We ran r2SCAN+U on goldmanite (V2Ca3Si3O12) and found that its mass per unit volume is 3.76 g/cm^3 and its decomposition energy ΔE_d (compound minus competing phases) is -34 meV atom⁻¹. When it is measured, the density is 3.76 g/cm³ (garnet).